Simulation summary

Zn3As2S2Cl8 [C2/m]; GGA-PBEsol; hole mass (harmonic mean over directions) 2.124 m_e